DFT results

Calculations on orthorhombic rubidium copper phosphide (Rb2CuP) (space group Cmcm) with DFT-HSE06 yield a ΔHf of -0.34 eV per atom.
Calculations on K2FeIO6 (space group Fm-3m) with r²SCAN+U yield a ΔHf of -1.27 eV per atom.
With r²SCAN+rVV10, we obtain for tetragonal rubidium copper gold chloride (Rb2CuAuCl6) (space group I4/mmm) a ΔHf of -1.36 eV per atom.
Calculations on cubic cesium gold bismuth fluoride (Cs6AuBiF) (space group F-43m) with DFT-r2SCAN yield a ΔHf of -0.87 eV per atom.